DFT results

## TaNi14Ga (P4/mmm, no. 123)
r2SCAN results
lattice constant a: 5.008 angstrom
c-axis lattice parameter: 7.050 angstrom

## BaMo2F8 (Immm, no. 71)
HSE06 results
remark: not the ground state
lattice constant a: 4.122 angstrom
b-axis length: 8.484 angstrom
c-axis lattice parameter: 9.486 angstrom
density: 4.818 g/cm3
mean nearest-neighbour distance: 2.107 angstrom
closest atom–atom distance: 2.000 angstrom

## Hf2ZrIrAu2Al3 (Amm2, no. 38), Nb atom occupying a Zr lattice site, 1 in 4
r2SCAN results
lattice constant a: 4.108 angstrom
b-axis length: 11.65 angstrom
c-axis lattice parameter: 6.684 angstrom
mean dopant–neighbour distance over the 11 closest atoms: 2.991 angstrom
relative variation of the volume per atom: -0.638 %

## ordered Sc0.2Al0.8N (Cm, no. 8), Si atom occupying a N lattice site (site 4 of 5), 1 in 15
r2SCAN results
lattice constant a: 10.46 angstrom
b-axis length: 3.220 angstrom
c-axis lattice parameter: 7.979 angstrom
mean dopant–neighbour distance over the 4 closest atoms: 2.354 angstrom
relative variation of the volume per atom: 5.269 %

## BeAs2 (C2/c, no. 15), Pb atom occupying an As lattice site (site 2 of 5), 1 in 16
r2SCAN results
lattice constant a: 10.72 angstrom
b-axis length: 10.81 angstrom
c-axis lattice parameter: 8.495 angstrom
mean dopant–neighbour distance over the 4 closest atoms: 2.599 angstrom
relative variation of the volume per atom: 2.845 %

## TiV2N (P4/nmm, no. 129)
r2SCAN results
lattice constant a: 3.022 angstrom
c-axis lattice parameter: 10.18 angstrom
density: 5.850 g/cm3
mean nearest-neighbour distance: 2.117 angstrom
closest atom–atom distance: 1.941 angstrom

## Ga3AlP3As (Pm, no. 6)
r2SCAN results
lattice constant a: 6.400 angstrom
b-axis length: 3.886 angstrom
c-axis lattice parameter: 6.725 angstrom
density: 4.011 g/cm3
mean nearest-neighbour distance: 2.371 angstrom
lattice angle β of the conventional cell: 90.01 deg

## HfZrSe2Te2 (P-3m1, no. 164), Bi atom occupying a Se lattice site (next to 3 Hf), 1 in 16
r²SCAN+D3(BJ) results
lattice constant a: 3.874 angstrom
c-axis lattice parameter: 26.05 angstrom
mean dopant–neighbour distance over the 3 closest atoms: 2.941 angstrom
relative variation of the volume per atom: 0.086 %